P21/c monoclinic phase of HfO2 with Sc dopants on 9.38% of cation sites and V co-dopants on 9.38%, 0 GPa, Hf26Sc3V3O64 quasirandom supercell, single configuration by HSE (remark: not checked against measurements) → calculated E_g (counting any defect levels) 3.54 eV
polar o-HfO2 with 3.12% of the cations replaced by Be and 1.56% of the O sites left vacant as compensation, epitaxially strained to the (111) plane of the polar phase at +2% biaxial strain, in its own lowest-energy orientation, single Hf31BeO63 SQS by HSE06 on r2SCAN+rVV10 geometries (remark: not checked against measurements) → calculated E_g (counting any defect levels) 5.69 eV
P42/nmc tetragonal Hf0.5Zr0.5O2:(Al,Cl), Al on 6.25% of cation sites, Cl on 3.12% of anion sites, 0 GPa, Hf15Zr15Al2O62Cl2 quasirandom supercell, single configuration by HSE (remark: not checked against measurements; the tetragonal cell is distorted, and is tetragonal only on average) → calculated E_g (counting any defect levels) 5.79 eV
rock salt AlN with Be on 4.17% of the cation sites and Ti on 4.17% of the cation sites, stress-free, one quasi-random Al44Be2Ti2N48 cell by LDA (remark: the same calculation in HSE06 missed its lab check) → calculated E_g (counting any defect levels) 1.70 eV
wz-GaN:Ca,Ge with 12.5% Ca and 12.5% Ge as percentages of all cation sites, 0 GPa, Ga36Ca6Ge6N48 quasirandom supercell, single configuration by HSE (remark: this method missed its lab check) → calculated E_g (counting any defect levels) 2.19 eV
non-polar orthorhombic (Pbcn) HfO2 with Al on 3.12% of the cation sites and V on 3.12% of the cation sites, stress-free, one quasi-random Hf30AlVO64 cell by LDA (remark: not checked against measurements) → calculated E_g (counting any defect levels) 2.14 eV
cubic rocksalt (B1) GaN with zinc and germanium substituting 25% and 25% of the cations, respectively, 0 GPa, Ga24Zn12Ge12N48 quasirandom supercell, single configuration by GGA-PBEsol (remark: the same calculation in HSE06 missed its lab check) → calculated E_g (counting any defect levels) 0.20 eV
rutile cell of 16 TiO2 formula units with substitution of 1 Lu for Ti and 1 F for O, energetically most favorable arrangement found, stress-free monoclinic cell (Cm) by DD-PBE0 on r2SCAN+rVV10 geometries (remark: not checked against measurements; the rutile cell can't hold a distortion that may lower it; 4f levels left out) → calculated E_g 3.18 eV